First-principles data

reaction TiBr4* → TiBr3* + Br* on Al-terminated γ-TiAl(110) precovered with 6.6 C2H5 per nm², 1.37 nm² surface supercell by optB88-vdW//rev-vdW-DF2 (remark: the same calculation in rev-vdW-DF2 missed its lab check on clean surfaces' barriers; the barrier may be too high, as the path starts above the reactants' lowest state; the surface itself rearranges; the layer rearranges into a higher form than its reference, and a lower one may exist; may include a further rebuilding of the surface) => transition-state energy referenced to the vapor-phase reactant 1.31 eV
Mo(CH₂CHCHCH₂)₃(ads) → Mo(CH₂CHCHCH₂)₂(CH₂CHCCH₂)(ads) + H(ads) on Mo(110) at an O precoverage of 11.4 nm⁻², 1.75 nm² surface supercell by r²SCAN+rVV10//rev-vdW-DF2 (remark: the same calculation in rev-vdW-DF2 missed its lab check on clean surfaces' barriers; the layer has a lower arrangement that the search missed; the barrier may be far too high, as the path may not begin at the reactant's lowest pose; the layer rearranges into a higher form than its reference, and a lower one may exist; any barrier to entering the layer is left out) => transition-state energy referenced to the vapor-phase reactant -1.03 eV
reaction Ru(cymene)(chd)* → Ru(chd)* + cymene* on Ru(10-15) precovered with 5.9 CO per nm², 1.69 nm² cell, chd: 1,3-cyclohexadiene, cymene: p-cymene by optB88-vdW//rev-vdW-DF2 (remark: the same calculation in rev-vdW-DF2 missed its lab check on clean surfaces' barriers; the barrier may be too high, as the path starts above the reactants' lowest state; any barrier to entering the layer is left out; only an estimate, as no saddle converged) => transition-state energy referenced to the vapor-phase reactant -2.74 eV
reaction Al(N(CH3)2)3* → Al(N(CH3)2)2* + N(CH3)2* on Al/Sc-terminated Al3Sc(111) precovered with 2.0 (MeCp) per nm², 2.03 nm² surface supercell by RPBE//rev-vdW-DF2 (remark: the surface itself rearranges) => transition-state energy referenced to the vapor-phase reactant 1.48 eV, difference in gas-referenced transition-state energy between the covered and clean surfaces (covered − clean) 1.24 eV
reaction Ir(MeCp)(cod)* → Ir(MeCp)* + cod* on Ir(211) precovered with 5.5 H per nm², 1.82 nm² cell, cod: 1,5-cyclooctadiene by RPBE//rev-vdW-DF2 (remark: the barrier may be far too high, as the path may not begin at the reactant's lowest pose; a lower path may have been missed; any barrier to entering the layer is left out) => transition-state energy referenced to the vapor-phase reactant 1.30 eV
reaction Hf(CH3O)(MeCp)2(CH3)* → Hf(CH3O)(MeCp)2* + CH3* on Hf/N-terminated HfN(100) by RPBE//rev-vdW-DF2 (remark: DFT didn't follow the whole path) => transition-state energy referenced to the vapor-phase reactant 1.26 eV
reaction Rh(acac)(cod)* → Rh(acac)* + cod* on Rh(211) precovered with 7.9 O per nm², 1.78 nm² cell, acac: acetylacetonate, cod: 1,5-cyclooctadiene by rev-vdW-DF2 (remark: this method missed its lab check on clean surfaces' barriers; the surface itself rearranges; any barrier to entering the layer is left out; DFT didn't follow the whole path) => transition-state energy referenced to the vapor-phase reactant -0.28 eV
Ti(CH₂)Cl₃–H bond-breaking step Ti(CH₃)Cl₃* → Ti(CH₂)Cl₃* + H* on Al-terminated Al₃Ti(110) with 7.1 CH₃ nm⁻² preadsorbed, 1.4 nm² surface supercell by optB88-vdW//rev-vdW-DF2 (remark: the same calculation in rev-vdW-DF2 missed its lab check on clean surfaces' barriers; the layer has a lower arrangement that the search missed; the layer rearranges into a higher form than its reference, and a lower one may exist; the search may have missed a lower arrangement of the layer; the layer is metastable; a lower path may have been missed) => transition-state energy referenced to the vapor-phase reactant 1.62 eV
reaction CoCp2* → Co(Cp)* + (Cp)* on Co/Si-terminated CoSi(100) precovered with 20.5 Co per nm², 1.56 nm² surface supercell by rev-vdW-DF2 (remark: this method missed its lab check on clean surfaces' barriers; the path may rise further; only an estimate, as no saddle converged) => transition-state energy referenced to the vapor-phase reactant -0.85 eV
TaI₄–I bond-breaking step TaI₅* → TaI₄* + I* on Al-terminated Al₃Ta(110) with 3.6 CH₃CH(CH₂)CH₃ nm⁻² preadsorbed, 1.4 nm² surface supercell by RPBE//rev-vdW-DF2 (remark: the layer rearranges into a higher form than its reference, and a lower one may exist; any barrier to entering the layer is left out) => transition-state energy referenced to the vapor-phase reactant 1.53 eV
reaction Ni(CH2CHCH2)(Cp)* → Ni(Cp)* + CH2CHCH2* on Ni-terminated δ-Ni2Si(100) (axes b < a < c) precovered with 7.6 H per nm², 1.05 nm² surface supercell by RPBE//rev-vdW-DF2 (remark: the layer rearranges into a higher form than its reference, and a lower one may exist; close to its periodic image, so may depend on the cell's size; a lower path may have been missed; only an estimate, as no saddle converged) => transition-state energy referenced to the vapor-phase reactant 0.49 eV
reaction MoH2Cp2* → MoH2(Cp)* + (Cp)* on Si-terminated tetragonal MoSi2(112) precovered with 19.4 Mo per nm², 1.65 nm² surface supercell by RPBE//rev-vdW-DF2 (remark: the surface itself rearranges; DFT didn't follow the whole path) => transition-state energy referenced to the vapor-phase reactant -1.59 eV
reaction Ni(CH2CHCH2)(Cp)* → Ni(cyclo[CCHCHCHCH])(CH2CHCH2)* + H* on Ni/Si-terminated NiSi(111) precovered with 2.6 H per nm², 1.16 nm² surface supercell by optB88-vdW//rev-vdW-DF2 (remark: the same calculation in rev-vdW-DF2 missed its lab check on clean surfaces' barriers; the layer rearranges into a higher form than its reference, and a lower one may exist; any barrier to entering the layer is left out) => transition-state energy referenced to the vapor-phase reactant -0.33 eV
WF₆(ads) → WF₅(ads) + F(ads) on WSi₂(112) (tetragonal, Si termination, Cl precoverage 6.4 nm⁻²), 1.24 nm² surface supercell by rev-vdW-DF2 (remark: this method missed its lab check on clean surfaces' barriers; the layer has a lower arrangement that the search missed; the surface itself rearranges; may include a further rebuilding of the surface) => transition-state energy referenced to the vapor-phase reactant 0.31 eV
TaCl₅* → TaCl₄* + Cl* on H-precovered, Si-terminated TaSi₂(101̄2) (13.8 H/nm²), 1.53 nm² surface supercell by RPBE//rev-vdW-DF2 (remark: the surface itself rearranges; any barrier to entering the layer is left out) => transition-state energy referenced to the vapor-phase reactant 1.28 eV
reaction AlCpI2* → AlI2* + (Cp)* on Al-terminated NiAl(100) by RPBE//rev-vdW-DF2 => transition-state energy referenced to the vapor-phase reactant -1.78 eV